Ir2Co5 (space group R-3m)
functional: MACE-MPA-0 (machine-learned potential)
lowest zone-centre optic mode frequency (negative when imaginary): 46.86 cm⁻¹

La2In intermetallic (space group Pnma, no. 62), (001) surface, slab thickness = 19.5 Å
functional: BLYP
E_vac − EF: 2.3 eV

scandium gallium oxide (Sc4Ga2O), film, in (100) orientation,, ≈8-Å-thick layer, indices in the ordered crystal's lattice basis
functional: r2SCAN-L
N(E) within ~0.2 eV of EF: 0.781 states/eV per atom

Sc2ZrZn (space group P4/mmm), (110) surface, 9.0 Å film
functional: optB88-vdW
N(E) within ~0.2 eV of EF: 1.069 states/eV per atom